First-principles data

With HISS, we obtain for titanium aluminium carbide 312 MAX phase a calculated VBM–CBM gap of 0.00 eV. As measured, Ti3AlC2 (P63/mmc) has a band gap of 0 eV (MAX phase, a metal, no gap).